Calculated properties

Crystal & Symmetry & System & Theory & Remark & Result \\
\hline
Al(N(CH3)2)3F on Al-terminated RuAl(100) & - & - & rev-vdW-DF2 & - & minimum Al(ads)-Al(surf) bond distance 2.99 angstrom; minimum adsorbate–surface N–Al distance 2.07 angstrom; longest Al–N bond in the adsorbed species 1.99 angstrom; longest C–N bond in the adsorbed species 1.49 angstrom; intra-adsorbate Al–F bond length 1.70 angstrom \\
HfO2 & Pca21 & interstitial H, charge -1, C1 symmetry & DFT (r2SCAN) & - & average H–Hf bond length (2 bonds of the defect H, 96-site supercell, single k-point) 1.964 angstrom; net spin magnetic moment 0 μ_B \\
InGaZnO4 in the amorphous phase & - & O atom (bonded to 2 In, 1 Ga and 1 Zn; 3.22 Å from the defect) at interstitial H (charge -1; as H on metal; nearest metals Zn at 1.7 Å, In at 2.1 Å, Zn at 2.9 Å, Ga at 3.0 Å and In at 3.2 Å) & DFT (r2SCAN) & not checked against measurements; a learned potential made the glass; usually not the lowest form at this charge; includes a lasting rearrangement of the glass; without the cell's charged background, about 0.2 eV higher per unit of positive charge; with the core hole its sign may differ & O 1s XPS binding energy shift (initial-state approximation) referenced to the mean of all O sites in the defect-free film 0.16 eV; O 1s binding energy shift in the initial-state approximation, relative to the same atom without the defect -0.03 eV \\
amorphous In-Ga-Zn oxide (In:Ga:Zn = 3:2:1) & - & O atom (bonded to 2 In and 1 Ga; 2.37 Å from the defect) at interstitial H (charge -1; as a hydroxyl; nearest metals Zn at 2.5 Å, Ga at 2.5 Å, In at 2.7 Å, In at 2.8 Å and Ga at 3.0 Å) & LAK on r2SCAN geometries & such values missed their lab check; a learned potential made the glass; metals trap two of the electrons, and in HSE06 such forms are almost never as stable as charge +1 & ¹⁷O QCC (C_Q) 4.83 MHz \\
bond scission of adsorbed CH2CHCHCH2 that gives CH2CHCCH2* and H* on iridium (111) & - & - & harmonic transition-state theory on r2SCAN+rVV10//rev-vdW-DF2 & the same calculation in rev-vdW-DF2 missed its lab check on barriers & log10(kf/s⁻¹) at 200 °C 12.0; log10(kf/s⁻¹) at 300 °C 12.2; log10(kf/s⁻¹) at 400 °C 12.3; log10(k_rev/s⁻¹) at 300 °C, per site at unit coverages 7.2; log10 of the probability of reaction per surface impingement from the gas at 300 °C 0.0 \\
B and Lu co-doped wurtzite AlN (16.7% and 16.7% of cation sites, respectively) & - & cell and ions relaxed to zero stress, one Al32B8Lu8N48 SQS cell, single ferroelectric domain & hybrid DFT (HSE06) & not checked against measurements & elastic constant C11 303 GPa; elastic constant C12 133 GPa; elastic constant C13 116 GPa; elastic constant C33 272 GPa; elastic constant C44 103 GPa \\
gaseous CF2ClCF2Cl & - & name: 1,2-dichlorotetrafluoroethane & B2GP-PLYP-D3(BJ)//ωB97X-D3(BJ) & not checked against measurements & AEA (highly stretched anion) 0.78 eV; vertical photodetachment energy of the anion (markedly stretched structure) 3.03 eV \\
clean (100) surface of TiN & - & C atom (bonded to 2 H, C and Al; one of 2 alike) of intact adsorbed AlEt3, θ = 0.86 nm⁻² & PBEsol ΔSCF on r2SCAN+rVV10 geometries & not checked against measurements; the hole is probably overscreened in this small cell & core-level C 1s binding-energy shift (relative to C bonded to 2 H, C and Al in gaseous AlEt3, after adding the adsorbate-free surface's work function) -2.07 eV \\
gas-phase dissociation ZnMe(OH)⁺ → Zn(OH) + CH3⁺ & - & - & ωB97M-V//ωB97X-D3(BJ) & not checked against measurements & dissociation energy at 0 K 2.86 eV \\
antipolar Pbca-ZrO2 with 3.12% of the host cations replaced by calcium and 1.56% of the oxygen sites left vacant to compensate & - & epitaxial constraint: polar phase (111), biaxial strain -1%, orientation of lowest energy for this phase, 1 SQS, Zr31CaO63 & HSE06 on r2SCAN+rVV10 geometries & not checked against measurements & highest occupied energy level vs. that of the ferroelectric Pca2_1 film, aligned on the anions -0.12 eV; conduction-band offset relative to the polar Pca21 film (anion-aligned) 0.06 eV \\
gaseous Ge(Me-amd)2 & - & Me-amd: N,N'-dimethylacetamidinato & PBE0-D3(BJ) & - & molecular dipole 2.32 D; highest occupied molecular orbital (HOMO) energy -5.43 eV; theoretical HOMO–LUMO gap 5.15 eV; zero-point correction 686.4 kJ/mol; entropy at 298 K and standard pressure 583 J/(mol K); calculated harmonic wavenumber of the strongest IR absorption band 1625 1/cm \\
polar orthorhombic (Pca21) HfO2 with Se on 6.25% of the anion sites & - & mechanically free, Hf32O60Se4 cell, homogeneous polarization reversal along the pathway through the tetragonal polymorph & HSE06 on r2SCAN+rVV10 geometries & the tetragonal structure is no minimum here, so the path may pass by others & theoretical band gap (at the transition state) 3.4 eV \\
NiSi2 & Fm-3m, No. 225 & W_Ni & r2SCAN + defect scattering theory & not checked against measurements; the real crystal may never be dilute in its defects & residual resistivity per atomic percent in the dilute limit 25.0 μΩ cm per at.% \\
the gas-phase reaction Hf(CH3O)3Cp + Si(NH2)4 → Hf(NHSi(NH2)3)(CH3O)3 + CpH & - & second reactant: a molecular model of an amino group; surface modeled: silicon nitride & ωB97X-D3(BJ) & the new group bends back onto the metal, which a surface may not allow & change in entropy from reactants to products at 298 K and 1 bar 6.6 J/(mol K); ΔZPVE from reactants to products -3.6 kJ/mol \\
(NH2 + H)/AlN(10-10) at full coverage (one NH2 atop each surface Al, one H atop each surface N) & - & band of the rock of CH3 bonded to N (mixed with the rock of CH3 bonded to C; the 2nd highest in wavenumber of 3 such; 5 modes per cell) at the reacting site after the step N-H* + Hf(NEtMe)4 → N-Hf(NEtMe)3* + HNEtMe, 0.9 nm² surface cell & r2SCAN+rVV10 & noisy force constants; the product may have lower forms & proportion of the band due to the named motion 53 % \\
Ga2Cl6 adsorbed on hydroxylated α-Al2O3(0001), with 15.3 bridging OH per nm² & - & coverage 0.73 per nm², intact & r2SCAN+rVV10 & partly dissociated, with a bond stretched by over 18%; at best metastable, as a reacted form is lower in r2SCAN+rVV10 & adsorption-induced deformation energy of the surface 1.53 eV; deformation energy of the adsorbate 3.41 eV; interaction energy of the deformed adsorbate and surface -7.53 eV; adsorption energy contribution from nonlocal vdW correlation -0.66 eV \\
the reaction BHF2* → BF2* + H* on Rh(111) & - & - & r2SCAN+rVV10//rev-vdW-DF2 & the same calculation in rev-vdW-DF2 missed its lab check; no saddle, as the path falls straight to the products; the slab's lower magnetic state isn't used; a reactant or product has no intact minimum & barrier along the proposed path, relative to the gas-phase reactant -0.31 eV \\
pair of neutral Cu and Kr atoms in vacuum & - & most stable electronic state found, E = 0 for the dissociated atoms & scalar-relativistic Hartree-Fock & not checked against measurements & interatomic potential at 2 Å 2.331 eV; interatomic potential at 2.2 Å 1.401 eV; interatomic potential at 2.4 Å 0.950 eV; interatomic potential at 2.6 Å 0.707 eV \\
clean molybdenum (110) surface & - & Mo(CO)6 adsorbed on a full inhibitor layer of 1,3-dimethylimidazol-2-ylidene (bound by IMe → C5H7N2* + ½ H2; 2.6 per nm²), surface cell area 1.54 nm² & transition-state theory on rev-vdW-DF2//r2SCAN+rVV10 & not checked against measurements; the adsorbed precursor has a lower state, perhaps behind a barrier; with estimated vibrations & common logarithm of k_des in s⁻¹ for the molecularly adsorbed species leaving intact at 150 °C 12.3 \\
borophosphosilicate glass with three B and two P to 14 Si (modelled as Si28B6P4O75) & - & one NH3 molecule, at one cell's bottleneck, in a ring of 8 Si, 1 B, 2 P and 11 O atoms, centred 2.25 Å from the nearest atom of the undisturbed glass, closest contact H to O 2.10 Å & transition-state theory on r2SCAN+rVV10 & not checked against measurements; the glass is a bond-switching model; may hold only below about 10^-1 Pa; the barrier is only a lower bound for its path; a lower path may be missing; uncertain by an order of magnitude or more; a real film may be far more permeable & common logarithm of that cell's permeation coefficient in mol/(m s Pa) for a dilute gas at 25 °C -17.3 \\
clean Si(100)-p(2×2) buckled-dimer surface after addition of 6.8 HCl per nm² & - & recoil ejection of SiCl3 from the surface, center-of-mass impulse on SiCl3 along the outward normal, with its Si atom 1.03 Å below the highest atom and 1 Si-Si bond to the substrate, cell area 1.18 nm², T = 0 K & r2SCAN molecular dynamics & this method missed its lab check on differences between elements' cohesive energies; the threshold for a recoil of one of its atoms alone could be quite different & threshold recoil energy 4.29 eV; recoil-threshold to frozen-atom-removal energy ratio 1.48 \\
interstitial Cl in amorphous In-Zn oxide (In:Zn = 5:1) & - & at a site where it rests at charge -1 as a chloride ion, with Cl bonded to In at 2.55 Å, In at 2.89 Å, Fermi level at the conduction band minimum, against ½Cl2 & HISS & a learned potential made the glass; not checked against measurements; one site in one model & formation energy at charge -1 -1.55 eV \\
amorphous In-Ga-Zn-O (In:Ga:Zn = 1:2:1) & - & Ga atom (bonded to 4 O; to 5 O without the defect; 3.78 Å from the defect) at an O vacancy holding one H (charge -1; as H on metal; the missing O was bonded to 2 In and 1 Ga; nearest metals Ga at 1.6 Å, In at 1.9 Å, In at 2.3 Å, In at 3.2 Å and Zn at 3.3 Å) & LAK on r2SCAN geometries & such values missed their lab check; a learned potential made the glass; metals trap two of the electrons, and in HSE06 such forms are almost never as stable as charge +1 & C_Q(⁷¹Ga) 21.5 MHz \\
cluster of 4 Pt atoms on the clean (100) surface of distorted cubic TaN & - & lowest-energy 2D structure, lying flat & DFT (PBEsol) & a soft, vacancy-free slab, unlike the real crystal & minimum Pt-Pt interatomic distance in the cluster 2.58 angstrom; shortest adsorbate–Ta(surface) distance 2.56 angstrom; Σq_Bader over the cluster atoms -2.27 e; net spin magnetization of the cluster by Hirshfeld partitioning 0.0 μ_B; cluster/support interaction energy with the isolated cluster kept at its adsorbed geometry (positive for attraction) 13.83 eV \\
dissociative electron attachment to gas-phase CF2Cl yielding CF2⁻ + Cl & - & - & PBE0-D3(BJ)//ωB97X-D3(BJ) & not checked against measurements & thermochemical threshold at 0 K 2.07 eV \\
single GeS sheet adopting the SnS crystal structure & - & at +1% biaxial strain, uniform polarization reversal at fixed lattice, s is the path length over all atoms & r2SCAN+rVV10 & not checked against measurements & energy difference ΔE from the initial state, evaluated at s = 0.23 Å 113.7 meV per 4-atom cell; energy difference ΔE from the initial state, evaluated at s = 0.47 Å 434.6 meV per 4-atom cell; energy difference ΔE from the initial state, evaluated at s = 0.72 Å 619.1 meV per 4-atom cell; energy difference ΔE from the initial state, evaluated at s = 1.21 Å 285.8 meV per 4-atom cell; energy difference ΔE from the initial state, evaluated at s = 1.57 Å 247.9 meV per 4-atom cell \\
clean ruthenium (0001) surface & - & reaction MoO2Br2 → MoOBr2* + O*, 10 Pa gas pressure, 1.01 nm² cell & transition-state theory on optB88-vdW//r2SCAN+rVV10 & r2SCAN+rVV10 missed its lab check on sticking probabilities; a higher saddle may lie on the way; a lower path may exist; a structure isn't fully relaxed; the adsorbed molecule has a nearly broken bond; with estimated vibrations & base-10 logarithm of the unimolecular rate constant from the adsorbed state in s⁻¹ at 250 °C -0.4 \\
As_Si at the Σ3 (112)[1-10] STGB in fluorite-structured CoSi2 & - & 1.04 nm² per solute atom & RPBE & not checked against measurements; the fracture surfaces are metastable & Rice-Wang change in cleavage work per impurity atom (negative when embrittling), impurity left in place on cleavage -0.93 eV \\
Si2H6 on trimethylsilylated α-cristobalite SiO2(101) (2.4 OSiMe3 and 2.4 OH per nm²) & - & coverage 0.61 × 10¹⁴ cm⁻², molecular state & r2SCAN+rVV10 & one of several forms of this termination & vacuum level shift upon adsorption 0.10 eV \\
NH2/NH-terminated β-Si3N4(0001) (6.0 NH2 nm⁻², 6.0 NH nm⁻²) & - & reaction N-H* + N-SiH2Cl* → (N)2SiH2* + HCl (later ligand exchange; following N-H* + SiH2Cl2 → N-SiH2Cl* + HCl; the grafted Si is bonded to one NH of the surface), 1.50 nm² supercell & transition-state theory on RPBE//r2SCAN+rVV10 & r2SCAN+rVV10 missed its lab check on barriers; may be largely strain; the products lie above the transition state & common logarithm of the reaction rate constant over the barrier (s⁻¹) at T = 100 °C -10.0; common logarithm of the reaction rate constant over the barrier (s⁻¹) at T = 200 °C -5.4; common logarithm of the reaction rate constant over the barrier (s⁻¹) at T = 300 °C -2.4; common logarithm of the reaction rate constant over the barrier (s⁻¹) at T = 400 °C -0.3 \\
amorphous In-Ga-Zn-O (In:Ga:Zn = 5:1:6) & - & O atom (bonded to 3 In and 1 Zn; 3.70 Å from the defect) at interstitial H (charge -1; as a hydroxyl; nearest metals In at 2.5 Å, In at 2.6 Å, Zn at 2.6 Å, Zn at 2.7 Å and In at 2.9 Å) & DFT (r2SCAN) & not checked against measurements; a learned potential made the glass; it may ionize in a larger cell; metals trap two of the electrons, and in HSE06 such forms are almost never as stable as charge +1; includes a lasting rearrangement of the glass; without the cell's charged background, about 0.2 eV higher per unit of positive charge; with the core hole its sign may differ & O 1s XPS binding energy shift (initial-state approximation) referenced to the mean of all O sites in the defect-free film -0.19 eV; O 1s binding energy shift in the initial-state approximation, relative to the same atom without the defect -0.20 eV \\
beta-Ga2O3 & C2/m, No. 12 & Ge_Ga–O_i, net charge +1, Ga and O sites with Ga–O bond lengths of 1.94–2.08 Å (×6) and 1.84–1.94 Å (×3) respectively & DFT (r2SCAN) & - & Bader charge on a single O atom at 0.9 Å from the defect centre -0.67 e; average Bader charge of 2 O atoms 2.0 Å from the defect center (lower-valued of 2 types at that distance) -1.29 e; net Bader charge of one oxygen atom located 2.0 Å from the center of the defect, for the higher-valued of 2 kinds of site there -0.72 e; Bader charge on a single O atom at 2.2 Å from the defect centre -1.30 e; Bader charge on a single O atom at 2.3 Å from the defect centre -1.29 e; Bader charge on a single O atom at 2.8 Å from the defect centre -1.31 e \\